Calculated properties

La₈IrIn₂ (C2/m) by r2SCAN → unscreened plasma energy of free electrons 2.30 eV, least unscreened plasma energy over polarisations 1.84 eV, lowest plasmon 11.21 eV, plasmonic quality −ε1/ε2 at 633 nm 0.20, sunlight absorbed by an opaque piece 38 %, daylight through a 10 nm film 20 %
Ta₅Ga₁₃ (Cmmm) by r2SCAN → unscreened plasma energy of free electrons 3.07 eV, least unscreened plasma energy over polarisations 2.20 eV, lowest plasmon 16.32 eV, sunlight absorbed by an opaque piece 50 %, daylight through a 10 nm film 19 %, width of hyperbolic range 0.00 eV
Ag₂Hg₂I₃ (C2/m) by r²SCAN+rVV10 → unscreened plasma energy of free electrons 2.27 eV, least unscreened plasma energy over polarisations 0.74 eV, lowest plasmon 1.30 eV, interband onset 2.43 eV, width of clear window above plasmon 1.13 eV, sunlight absorbed by an opaque piece 75 %
Zr₁₂RhIn₃ (P4/mmm) by r2SCAN → unscreened plasma energy of free electrons 2.54 eV, least unscreened plasma energy over polarisations 2.02 eV, lowest plasmon 15.13 eV, plasmonic quality −ε1/ε2 at 633 nm 0.23, sunlight absorbed by an opaque piece 36 %, daylight through a 10 nm film 22 %
Sr₂Zn₁₅Ga₂ (R3̄m) by r2SCAN → unscreened plasma energy of free electrons 4.22 eV, least unscreened plasma energy over polarisations 4.16 eV, lowest plasmon 12.10 eV, plasmonic quality −ε1/ε2 at 633 nm 0.38, sunlight absorbed by an opaque piece 28 %, daylight through a 10 nm film 11 %
ScTi₂AlC (P4/mmm) by r2SCAN → unscreened plasma energy of free electrons 3.47 eV, least unscreened plasma energy over polarisations 3.41 eV, lowest plasmon 16.11 eV, sunlight absorbed by an opaque piece 52 %, daylight through a 10 nm film 20 %, width of hyperbolic range 0.00 eV
LaCu₃In₂ (Cmmm) by r2SCAN → unscreened plasma energy of free electrons 4.92 eV, least unscreened plasma energy over polarisations 4.47 eV, lowest plasmon 12.27 eV, plasmonic quality −ε1/ε2 at 633 nm 0.46, sunlight absorbed by an opaque piece 38 %, daylight through a 10 nm film 28 %
Sr2Pd12Si7 (P-6) by r2SCAN → unscreened plasma energy of free electrons 2.75 eV, least unscreened plasma energy over polarisations 2.44 eV, lowest plasmon 16.27 eV, plasmonic quality −ε1/ε2 at 633 nm 0.38, sunlight absorbed by an opaque piece 40 %, daylight through a 10 nm film 31 %